When Fe3Rh4Ge (space group P4/mmm) is calculated with r²SCAN, the log moment slope with log volume is 0.40 and the hydrostatic bulk modulus is 218 GPa. When C2PN3Cl4 (space group Cmcm) is calculated with r2SCAN+rVV10, the electrons per atom (filled shells, Cl 3p) is 5.1 and the band centre from the valence band top (filled shells, Cl 3p) is -2.55 eV. When La6CoNiIn2 (space group P-1) is calculated with r²SCAN, the states at the Fermi level per eV per atom of its element (La 5d) is 0.71, the states at the Fermi level per eV per atom of its element (La 4f) is 0.11, the states at the Fermi level per eV per atom of its element (Co 3d) is 0.29, the states at the Fermi level per eV per atom of its element (Ni 3d) is 0.14, the states at the Fermi level per eV per atom of its element (In 5s) is 0.010 and the states at the Fermi level per eV per atom of its element (In 5p) is 0.88. We ran r2SCAN+rVV10 on K2SeCl8 (space group C2/m) and found that its electron density of states mass is 3.1 m_e, its effective density of conduction states at 300 K is 1.4e+20 per cm³, its distance to the next conduction band is 0.98 eV, its hole mass is 3.1 m_e, its hole density of states mass is 5.7 m_e and its effective density of valence states at 300 K is 3.4e+20 per cm³. When La3Mg (space group No. 221) is calculated with r²SCAN, the mean Bader basin volume (La) is 35.0 Å³ and the mean Bader basin volume (Mg) is 30.0 Å³. We ran r2SCAN+rVV10 shifted to the HSE06 gap on C10H10Cl4OTi2 (space group No. 14) and found that its onset of direct absorption at 1 per μm is 3.40 eV, its calculated onset above band gap is 0.01 eV, its onset of direct absorption at 10 per μm is 3.52 eV, its direct absorption at 589 nm is 0.00 per μm and its efficiency of an ideal solar cell 0.5 μm thick by direct absorption is 1.7 %. When CrNb2Te6 (space group P-1) is calculated with r2SCAN+rVV10, the sizes of spin moments (with spin-orbit coupling, Cr) is 2.92 μB. We ran r²SCAN on Sr2Mg6Sn3 (space group No. 189) and found that its mean Bader charge (Sr) is 1.38 e, its mean Bader charge (Mg) is 1.21 e and its mean Bader charge (Sn) is -2.92 e. When Ca4LaS5 (space group I4/mmm) is calculated with r²SCAN, the unscreened plasma energy of free electrons is 2.51 eV, the least unscreened plasma energy over polarisations is 0.72 eV, the lowest plasmon is 1.32 eV, the interband onset is 3.70 eV, the width of clear window above plasmon is 2.38 eV and the sunlight absorbed by an opaque piece is 73 %. We ran r²SCAN on Sc9Zr4Al11 (space group Cmmm) and found that its nearest neighbours (Al–Al) is 2.80 Å, its nearest neighbours (Zr–Al) is 2.90 Å, its nearest neighbours (Sc–Zr) is 2.94 Å and its nearest neighbours (Sc–Al) is 2.95 Å. We ran r²SCAN on Y2Au2GeSi (space group P-6m2) and found that its electrons per atom (filled shells, Y 4d) is 2.0, its band centre from the Fermi level (filled shells, Y 4d) is -2.93 eV, its electrons per atom (filled shells, Au 5d) is 9.5, its band centre from the Fermi level (filled shells, Au 5d) is -5.67 eV, its electrons per atom (filled shells, Ge 4s) is 1.4 and its band centre from the Fermi level (filled shells, Ge 4s) is -9.23 eV. We ran r²SCAN on Mg8Pd2Pt (space group No. 12) and found that its states at the Fermi level per eV per atom of its element (Pd 4d) is 0.090 and its states at the Fermi level per eV per atom of its element (Pt 5d) is 0.14. We ran r²SCAN on η-carbide W4Fe2C and found that its sizes of spin moments (with spin-orbit coupling, Fe) is 2.28 μB and its net spin moment (with spin-orbit coupling) is 4.21 μB per formula unit. When C32H26N2O12 (space group No. 2) is calculated with HSE, the calculated band gap is 1.64 eV. When Ca11AlP9 (space group No. 45) is calculated with r²SCAN, the energy of formation is -1.33 eV/atom. We ran r2SCAN+rVV10 on RbAuH (space group No. 65) and found that its electron density of states mass is 0.43 m_e, its effective density of conduction states at 300 K is 7.2e+18 per cm³, its distance to the next conduction band is 2.02 eV, its hole mass is 0.57 m_e, its hole density of states mass is 1.5 m_e and its effective density of valence states at 300 K is 4.5e+19 per cm³. When ZrWO4 (space group I41/amd) is calculated with r2SCAN+U, the sizes of spin moments (with spin-orbit coupling, W) is 1.11 μB and the net spin moment (with spin-orbit coupling) is 1.98 μB per formula unit. We ran r²SCAN on Zr7Ni10 (space group No. 64) and found that its reflectance (450 nm) is 50 %, its reflectance (550 nm) is 54 %, its reflectance (633 nm) is 54 % and its reflectance (650 nm) is 56 %. We ran r²SCAN on SrZn2Al2 (space group No. 139) and found that its states at the Fermi level is 0.34 per eV per atom. We ran r2SCAN+rVV10 on IrI2Br (space group No. 12) and found that its mean Bader basin volume (Ir) is 17.7 Å³, its mean Bader basin volume (I) is 37.0 Å³ and its mean Bader basin volume (Br) is 31.8 Å³. When Y2Pt4Al3 (space group No. 64) is calculated with r²SCAN, the resistivity times mean free path along worst axis is 20.6 ×10⁻¹⁶ Ω m². We ran r²SCAN on TiPdIn2 (space group No. 123) and found that its plasma frequency is 3.80 eV, its rms Fermi velocity is 4.91 ×10⁵ m/s, its resistivity times mean free path is 17.6 ×10⁻¹⁶ Ω m², its lowest plasma frequency is 3.56 eV, its highest plasma frequency is 4.24 eV and its resistivity times mean free path along best axis is 17.2 ×10⁻¹⁶ Ω m². When K3LiPb3O8 (space group No. 166) is calculated with r²SCAN, the mean Bader basin volume (K) is 18.8 Å³, the mean Bader basin volume (Li) is 3.4 Å³, the mean Bader basin volume (Pb) is 14.4 Å³ and the mean Bader basin volume (O) is 16.1 Å³. When LiTaTeO6 (space group No. 146) is calculated with r²SCAN, the electron density of states mass is 1.4 m_e, the effective density of conduction states at 300 K is 4.1e+19 per cm³, the distance to the next conduction band is 1.93 eV, the hole mass is 4.0 m_e, the hole density of states mass is 9.9 m_e and the effective density of valence states at 300 K is 7.8e+20 per cm³. We ran r²SCAN on La2MoMnSi2C (space group Cm) and found that its elastic constant (C44) is 74.5 GPa, its elastic constant (C55) is 29.5 GPa, its elastic constant (C66) is 56.1 GPa, its elastic constant (C15) is -9.5 GPa, its elastic constant (C25) is -5.4 GPa and its elastic constant (C35) is -35.6 GPa. We ran r²SCAN on EuRhO3 (space group No. 62) and found that its mean Bader charge (Eu) is 2.02 e, its mean Bader charge (Rh) is 1.37 e and its mean Bader charge (O) is -1.13 e. When Ir6In5B2 (space group No. 189) is calculated with r²SCAN, the volume is 16.6 Å³/atom. When Ba(SCN)Cl (space group No. 11) is calculated with r²SCAN, the electrons per atom (filled shells, Ba 5p) is 6.0, the band centre from the valence band top (filled shells, Ba 5p) is -11.34 eV, the electrons per atom (filled shells, C 2p) is 2.1, the band centre from the valence band top (filled shells, C 2p) is -3.91 eV, the electrons per atom (filled shells, N 2p) is 3.8 and the band centre from the valence band top (filled shells, N 2p) is -3.17 eV. We ran r²SCAN on FeTi6N4 (space group No. 63) and found that its field gradient Vzz (Fe) is 5.40 ×10²¹ V/m² and its field gradient's asymmetry (Fe) is 0.83. We ran r²SCAN on ordered ScIn0.75Ga0.25 (space group No. 123) and found that its electrons per atom (filled shells, Sc 3d) is 1.9, its band centre from the Fermi level (filled shells, Sc 3d) is -1.53 eV, its electrons per atom (filled shells, In 5s) is 1.1, its band centre from the Fermi level (filled shells, In 5s) is -5.93 eV, its electrons per atom (filled shells, In 5p) is 2.4 and its band centre from the Fermi level (filled shells, In 5p) is -2.58 eV. We ran r²SCAN on ordered Cd0.5Zn0.5O (space group No. 115) and found that its field gradient Vzz (Cd) is -6.36 ×10²¹ V/m², its field gradient's asymmetry (Cd) is 0.00, its field gradient Vzz (Zn) is 2.55 ×10²¹ V/m², its field gradient's asymmetry (Zn) is 0.00, its quadrupole coupling size (Zn) is 7.53 MHz and its highest NQR line (Zn) is 2.26 MHz. When La2Au6Zn (space group No. 164) is calculated with r²SCAN, the states at Fermi level with spin-orbit coupling is 0.42 per eV per atom.